rev-vdW-DF2 predicts that Hf2Se3Te (space group Cm) (at 8 GPa) has an average volume per atom of 22.8 Å³ per atom.

r²SCAN predicts that V6PtCd (space group Pm-3) (remark: doubtful: the average over energy may be far from the value at the Fermi level itself, and can even change the other way) has an electronic density of states near the Fermi level (within about 0.2 eV) of 1.258 states/eV per atom.

HSE predicts that BaPdSnSi2 (space group I4mm, tetragonal) (+1.5% shear strain between [001] and [110]) has a calculated bandgap energy of 0.00 eV.

PBEsol+SOC gives ZrRh2Cu (space group P4/mmm) an electronic density of states near the Fermi level (within about 0.2 eV) of 0.872 states/eV per atom and a Fermi velocity averaged over the Fermi surface of 2.923 10⁵ m/s.